Calculated properties

With r2SCAN+rVV10, we obtain for SnGa2ZnN4 (Pmn2_1, No. 31) a formation energy of -0.41 eV/atom.
Calculations on Hf5H4S2 (I4/mmm, No. 139) with DFT-r2SCAN yield a formation energy of -0.86 eV/atom.
Calculations on KGdCu2O4 (P4/mmm) with r2SCAN+U+rVV10 yield a formation energy of -1.91 eV/atom.
Calculations on ScKTe2 (R-3m, No. 166) with DFT-r2SCAN yield a formation energy of -1.49 eV/atom.
Calculations on Ta5Pd2N4 (P6_3/mmc, No. 194) (non-spin-polarized) with DFT-r2SCAN yield a formation energy of -0.97 eV/atom.
With HSEsol, we obtain for BaBiCl5 (C2/c) (no spin) a formation energy of -1.74 eV/atom.
Calculations on Al4Cs2Sb3Te2I (P-4m2, No. 115) with r2SCAN+rVV10 yield a formation energy of -0.73 eV/atom.
Calculations on Rb2Na2Bi2Ge2O13C2 (C2, No. 5) with DFT-r2SCAN yield a formation energy of -1.73 eV/atom.
With r2SCAN+U, we obtain for V2InFeO8 (Pnnm, No. 58) a formation energy of -2.13 eV/atom.
Calculations on CaN6 (Fddd, No. 70) with DFT-r2SCAN yield a formation energy of -0.20 eV/atom. In the lab, it shows a formation enthalpy of 3.5 kcal/mol (298 K).
Calculations on Fe2BiO5 (Pbam, No. 55) with r2SCAN+U yield a formation energy of -1.46 eV/atom.
With DFT-r2SCAN, we obtain for Hf5ScLi13N12 (P31m, No. 157) a formation energy of -1.27 eV/atom.